r²SCAN predicts that a H interstitial defect paired with substitutional Ag in silicon (net spin 2 μB at charge 0 and 1 μB at charge -1) (remark: the spin is unsure) has a mass-weighted displacement ΔQ between the charge states (0/-1) of 2.12 amu^½ Å and a largest displacement of an atom between the charge states (0/-1) of 0.14 Å. HSE gives In replacing Al near the interface of an amorphous Al2O3 layer on amorphous InGaZnO4 (0.2 Å into the amorphous InGaZnO4 from interface 1, at a site bonded to 5 O) (remark: one site in one model; a metastable level; this method missed its lab check; includes rebonding) a mass-weighted displacement ΔQ between the charge states (+2/+1) of 10.6 amu^½ Å. DD-r2SCAN gives a vacancy on the O sublattice in monoclinic zirconia (on the O site with 3 Zr neighbours at a mean 2.09 Å, net spin 1 μB at charge +1 and 0 μB at charge 0, in a metastable form at charge 0) a mass-weighted displacement ΔQ between the charge states (+1/0) of 2.31 amu^½ Å and a largest displacement of an atom between the charge states (+1/0) of 0.17 Å. HSE predicts that a B interstitial defect in 4H-silicon carbide (net spin 0 μB at charge +3 and 1 μB at charge +2, in a metastable form at charge +2) has a mass-weighted displacement ΔQ between the charge states (+3/+2) of 2.65 amu^½ Å and a largest displacement of an atom between the charge states (+3/+2) of 0.67 Å.